First-principles data

Formula  Symmetry  Case  Method  Remark  Result
alpha-quartz silicon dioxide  P3_221  F_O defect, M_tot = 1 μ_B at q = 0, M_tot = 0 μ_B at q = -1, metastable state at q = -1  HSE06  one charge is never the lowest (negative U); such values missed their lab check  ΔE_rel at q = 0, initial geometry q = -1 1.62 eV; Huang-Rhys parameter for charge state 0, from the relaxed geometry of charge state -1 38; effective phonon energy ħΩ in charge state 0, along the 0/-1 configuration coordinate 36 meV; ΔE_rel at q = -1, initial geometry q = 0 1.62 eV; Huang-Rhys parameter for charge state -1, from the relaxed geometry of charge state 0 35; effective phonon energy ħΩ in charge state -1, along the 0/-1 configuration coordinate 40 meV
4H-SiC  P63mc  interstitial Mo, net spin 1 μB at charge +1 and 0 μB at charge 0  r2SCAN  such values missed their lab check  ΔE_rel at q = +1, initial geometry q = 0 0.39 eV; Huang-Rhys parameter for charge state +1, from the relaxed geometry of charge state 0 7.6; effective phonon energy ħΩ in charge state +1, along the +1/0 configuration coordinate 43 meV; ΔE_rel at q = 0, initial geometry q = +1 0.36 eV; Huang-Rhys parameter for charge state 0, from the relaxed geometry of charge state +1 6.5; effective phonon energy ħΩ in charge state 0, along the +1/0 configuration coordinate 46 meV
baddeleyite-type hafnium dioxide  -  Au_Hf defect, total magnetization (μB): 1 for q = +2, 0 for q = +1  HISS  such values missed their lab check  ΔE_rel at q = +2, initial geometry q = +1 1.24 eV; Huang-Rhys parameter for charge state +2, from the relaxed geometry of charge state +1 38; effective phonon energy ħΩ in charge state +2, along the +2/+1 configuration coordinate 28 meV; ΔE_rel at q = +1, initial geometry q = +2 1.34 eV; Huang-Rhys parameter for charge state +1, from the relaxed geometry of charge state +2 39; effective phonon energy ħΩ in charge state +1, along the +2/+1 configuration coordinate 30 meV
wurtzite gallium(III) nitride  P6_3mc  Ge_N defect, total magnetization (μB): 2 for q = +1, 1 for q = 0  r2SCAN  such values missed their lab check  ΔE_rel at q = +1, initial geometry q = 0 0.45 eV; Huang-Rhys parameter for charge state +1, from the relaxed geometry of charge state 0 11; effective phonon energy ħΩ in charge state +1, along the +1/0 configuration coordinate 32 meV; ΔE_rel at q = 0, initial geometry q = +1 0.50 eV; Huang-Rhys parameter for charge state 0, from the relaxed geometry of charge state +1 12; effective phonon energy ħΩ in charge state 0, along the +1/0 configuration coordinate 34 meV
β-gallia  -  As_O defect, O site with 3 Ga ligands, mean bond length 1.91 Å, net spin moment 1 μB when the charge is 0 and 0 μB when it is -1  DD-r²SCAN  one charge is never the lowest (negative U); such values missed their lab check  ΔE_rel at q = 0, initial geometry q = -1 1.13 eV; Huang-Rhys parameter for charge state 0, from the relaxed geometry of charge state -1 39; effective phonon energy ħΩ in charge state 0, along the 0/-1 configuration coordinate 24 meV; ΔE_rel at q = -1, initial geometry q = 0 1.17 eV; Huang-Rhys parameter for charge state -1, from the relaxed geometry of charge state 0 38; effective phonon energy ħΩ in charge state -1, along the 0/-1 configuration coordinate 26 meV
corundum (aluminium oxide)  -  Ga_Al defect, total magnetization (μB): 0 for q = 0, 1 for q = -1  DD-r²SCAN  one charge is never the lowest (negative U); from an extrapolated curve; such values missed their lab check  ΔE_rel at q = -1, initial geometry q = 0 2.03 eV; Huang-Rhys parameter for charge state -1, from the relaxed geometry of charge state 0 37
monoclinic indium gallium zinc oxide  P2/m  S_O defect, ordered-cation cell, O site, neighbours 2 Ga + 2 Zn, d_avg = 1.99 Å, M = 1 μB (q = +3), M = 0 μB (q = +2), metastable at q = +3  HISS  one charge is never the lowest (negative U); an unsure charge correction; such values missed their lab check  ΔE_rel at q = +3, initial geometry q = +2 1.00 eV; Huang-Rhys parameter for charge state +3, from the relaxed geometry of charge state +2 40; effective phonon energy ħΩ in charge state +3, along the +3/+2 configuration coordinate 20 meV; ΔE_rel at q = +2, initial geometry q = +3 1.15 eV; Huang-Rhys parameter for charge state +2, from the relaxed geometry of charge state +3 49; effective phonon energy ħΩ in charge state +2, along the +3/+2 configuration coordinate 20 meV
zinc-blende SiGe  F-43m  F_i defect, ordered alloy, total magnetic moment 0 μB for q = +1 and 1 μB for q = 0  HISS  the same atoms are lower as another defect; one charge is never the lowest (negative U); such values missed their lab check  ΔE_rel at q = +1, initial geometry q = 0 0.36 eV; Huang-Rhys parameter for charge state +1, from the relaxed geometry of charge state 0 16; effective phonon energy ħΩ in charge state +1, along the +1/0 configuration coordinate 22 meV; effective phonon energy ħΩ in charge state 0, along the +1/0 configuration coordinate 17 meV; emission linewidth at 0 K for hole capture by the 0 charge state 0.19 eV
orthorhombic disilicon dinitride oxide  Cmc2_1  V_N defect, total magnetization (μB): 0 for q = +3, 1 for q = +2  r2SCAN  the same atoms are lower as another defect; one charge is never the lowest (negative U); such values missed their lab check  ΔE_rel at q = +2, initial geometry q = +3 2.88 eV
beta-trisilicon tetranitride  -  Se_N defect, at the N site with 3 Si neighbors (average distance 1.74 Å), spin moment 0 μB in the +1 charge state and 1 μB in the 0 charge state, with the 0 charge state in a metastable structure  r2SCAN  one charge is never the lowest (negative U); from an extrapolated curve; such values missed their lab check  ΔE_rel at q = 0, initial geometry q = +1 1.22 eV; Huang-Rhys parameter for charge state 0, from the relaxed geometry of charge state +1 21
monoclinic arsenic(III) selenide  C2/m  Cu_As defect, at the 4i position with 6 Se nearest neighbours at 2.68 Å on average  r²SCAN+rVV10 with HSE06 band edges  unreliable, as a larger cell changes the relaxation energy greatly; this method missed its lab check on levels  relaxation energy for hole capture in charge state -2 0.13 eV; average phonon energy for hole capture in charge state -2 14 meV
zinc-blende gallium(III) arsenide  F-43m  Pt_Ga defect, total magnetization (μB): 0 for q = -1, 1 for q = -2  r2SCAN  the spin is unsure; a lower electronic state was found; such values missed their lab check  ΔE_rel at q = -1, initial geometry q = -2 0.19 eV; Huang-Rhys parameter for charge state -1, from the relaxed geometry of charge state -2 18; effective phonon energy ħΩ in charge state -1, along the -1/-2 configuration coordinate 9 meV; ΔE_rel at q = -2, initial geometry q = -1 0.16 eV; Huang-Rhys parameter for charge state -2, from the relaxed geometry of charge state -1 19; effective phonon energy ħΩ in charge state -2, along the -1/-2 configuration coordinate 8 meV
wurtzite aluminium nitride  P6_3mc  N_Al defect, M_tot = 1 μ_B at q = -3, M_tot = 0 μ_B at q = -4, metastable state at q = -3  DD-r²SCAN  an unsure charge correction; such values missed their lab check  ΔE_rel at q = -3, initial geometry q = -4 1.68 eV; ΔE_rel at q = -4, initial geometry q = -3 1.26 eV
diamond cubic Si  Fd-3m  Zn on Si's site next to interstitial Li, net spin 1 μB at charge 0 and 0 μB at charge -1  DD-r²SCAN  from an extrapolated curve; such values missed their lab check  ΔE_rel at q = 0, initial geometry q = -1 0.06 eV; Huang-Rhys parameter for charge state 0, from the relaxed geometry of charge state -1 2.7
hexagonal lanthanum(III) oxide  P-3m1  H_i defect, total magnetization (μB): 0 for q = +1, 1 for q = 0  r2SCAN  one charge is never the lowest (negative U); from an extrapolated curve; such values missed their lab check  ΔE_rel at q = 0, initial geometry q = +1 0.68 eV; Huang-Rhys parameter for charge state 0, from the relaxed geometry of charge state +1 20
m-zirconium oxide  -  Ru_Zr defect, M_tot = 1 μ_B at q = -3, M_tot = 0 μ_B at q = -4, metastable state at q = -4  HSE06  one charge is never the lowest (negative U); it has rearranged away from the named sites; such values missed their lab check  ΔE_rel at q = -3, initial geometry q = -4 0.90 eV; Huang-Rhys parameter for charge state -3, from the relaxed geometry of charge state -4 33; effective phonon energy ħΩ in charge state -3, along the -3/-4 configuration coordinate 21 meV; ΔE_rel at q = -4, initial geometry q = -3 0.93 eV; Huang-Rhys parameter for charge state -4, from the relaxed geometry of charge state -3 30; effective phonon energy ħΩ in charge state -4, along the -3/-4 configuration coordinate 25 meV